[r²SCAN+rVV10] barium uranium telluride BaUTe4 in No. 12: sizes of spin moments (with spin-orbit coupling, U) = 2.19 μB, net spin moment (with spin-orbit coupling) = 2.11 μB per formula unit
[r2SCAN] C15 NpFe2 in Fd-3m: sizes of spin moments (with spin-orbit coupling, Np) = 3.70 μB, sizes of spin moments (with spin-orbit coupling, Fe) = 2.48 μB, net spin moment (with spin-orbit coupling) = 0.22 μB per formula unit
[r2SCAN] Sc2Hf3Co2 intermetallic in No. 12: sizes of spin moments (with spin-orbit coupling, Co) = 0.96 μB
[r2SCAN] Na2Li2PaSe4 in C2/m: sizes of spin moments (with spin-orbit coupling, Pa) = 0.89 μB, net spin moment (with spin-orbit coupling) = 0.93 μB per formula unit
[r2SCAN] cerium iridium boride CeIr2B2 in No. 70: sizes of spin moments (with spin-orbit coupling, Ce) = 0.92 μB, net spin moment (with spin-orbit coupling) = 1.06 μB per formula unit
[r2SCAN] BaOs2O6 in P-31m: sizes of spin moments (with spin-orbit coupling, Os) = 1.10 μB
[r²SCAN+rVV10] ThBi in Pm-3m: sizes of spin moments (with spin-orbit coupling, Th) = 0.35 μB, net spin moment (with spin-orbit coupling) = 0.69 μB per formula unit
[r2SCAN] actinium titanium vanadium sulfide Ac2TiVS6 in No. 14: sizes of spin moments (with spin-orbit coupling, V) = 2.16 μB
[r2SCAN] VAu6Zn intermetallic in No. 123: sizes of spin moments (with spin-orbit coupling, V) = 2.66 μB
[r²SCAN+rVV10] rubidium indium neptunium chloride RbIn2NpCl6 in No. 146: sizes of spin moments (with spin-orbit coupling, Np) = 3.54 μB, net spin moment (with spin-orbit coupling) = 3.88 μB per formula unit
[r2SCAN] CaRuIrGa2 in P4/nmm: sizes of spin moments (with spin-orbit coupling, Ru) = 1.03 μB, net spin moment (with spin-orbit coupling) = 1.03 μB per formula unit
[r²SCAN+rVV10] K2Cu2MnTe4 in C2/m: sizes of spin moments (with spin-orbit coupling, Mn) = 4.12 μB, net spin moment (with spin-orbit coupling) = 3.78 μB per formula unit
[r2SCAN] yttrium plutonium oxide YPu4O10 in No. 87: sizes of spin moments (with spin-orbit coupling, Pu) = 3.34 μB, net spin moment (with spin-orbit coupling) = 14.42 μB per formula unit
[r2SCAN] radium gadolinium molybdenum oxide Ra3Gd2MoO9 in No. 164: sizes of spin moments (with spin-orbit coupling, Gd) = 6.77 μB, net spin moment (with spin-orbit coupling) = 13.94 μB per formula unit
[r²SCAN+U+rVV10] PbMnCl5 in C2/c: sizes of spin moments (with spin-orbit coupling, Mn) = 3.72 μB
[r2SCAN] Na4ZnNp3N8 in R-3m: sizes of spin moments (with spin-orbit coupling, Np) = 0.99 μB, net spin moment (with spin-orbit coupling) = 0.93 μB per formula unit
[r²SCAN+rVV10] thallium americium telluride TlAmTe2 in No. 166: sizes of spin moments (with spin-orbit coupling, Am) = 6.03 μB, sizes of spin moments (with spin-orbit coupling, Te) = 0.13 μB
[r²SCAN+U] yttrium manganese americium oxide YMn4Am3O12 in No. 6: sizes of spin moments (with spin-orbit coupling, Mn) = 3.34 μB, sizes of spin moments (with spin-orbit coupling, Am) = 5.17 μB, net spin moment (with spin-orbit coupling) = 1.27 μB per formula unit
[r2SCAN] UMnGa5 intermetallic in No. 123: sizes of spin moments (with spin-orbit coupling, U) = 2.17 μB, sizes of spin moments (with spin-orbit coupling, Mn) = 3.09 μB
[r2SCAN] thallium manganese vanadium selenide Tl3Mn2VSe6 in No. 12: sizes of spin moments (with spin-orbit coupling, Mn) = 4.05 μB, sizes of spin moments (with spin-orbit coupling, V) = 2.03 μB, net spin moment (with spin-orbit coupling) = 10.18 μB per formula unit
[r²SCAN+U] bismuth nickel aluminum oxide Bi2NiAlO6 in No. 146: sizes of spin moments (with spin-orbit coupling, Ni) = 1.70 μB
[r²SCAN+rVV10] PbUBr6 in C2/c: sizes of spin moments (with spin-orbit coupling, U) = 1.82 μB, net spin moment (with spin-orbit coupling) = 1.90 μB per formula unit
[r²SCAN+U+rVV10] potassium sodium tungsten bromide KNaWBr6 in No. 163: sizes of spin moments (with spin-orbit coupling, W) = 1.37 μB, net spin moment (with spin-orbit coupling) = 1.94 μB per formula unit
[r2SCAN] Eu2Pt3CuSi4 in P-4m2: sizes of spin moments (with spin-orbit coupling, Eu) = 6.64 μB
[r2SCAN] francium potassium copper fluoride Fr2KCuF6 in No. 225: sizes of spin moments (with spin-orbit coupling, Cu) = 1.21 μB
[r2SCAN] Y2CoIr3Ga4 in P-4m2: sizes of spin moments (with spin-orbit coupling, Co) = 0.80 μB
[r²SCAN+U] RbSrPu2I8 in P2/m: sizes of spin moments (with spin-orbit coupling, Pu) = 5.17 μB, net spin moment (with spin-orbit coupling) = 10.74 μB per formula unit
[r²SCAN+U+rVV10] calcium manganese iodide Ca3MnI8 in No. 166: sizes of spin moments (with spin-orbit coupling, Mn) = 4.66 μB
[r²SCAN+U] radium ytterbium manganese oxide Ra4YbMn3O12 in No. 166: sizes of spin moments (with spin-orbit coupling, Yb) = 0.97 μB, sizes of spin moments (with spin-orbit coupling, Mn) = 2.53 μB, net spin moment (with spin-orbit coupling) = 1.11 μB per formula unit
[r²SCAN+rVV10] rubidium chromium telluride RbCrTe2 in No. 160: sizes of spin moments (with spin-orbit coupling, Cr) = 3.25 μB, sizes of spin moments (with spin-orbit coupling, Te) = 0.15 μB, net spin moment (with spin-orbit coupling) = 3.01 μB per formula unit
[r²SCAN+rVV10] lithium strontium plutonium bromide Li2SrPuBr8 in No. 2: sizes of spin moments (with spin-orbit coupling, Pu) = 3.82 μB, net spin moment (with spin-orbit coupling) = 3.86 μB per formula unit
[r²SCAN+U] Ag2NpO4 in C2/m: sizes of spin moments (with spin-orbit coupling, Np) = 0.87 μB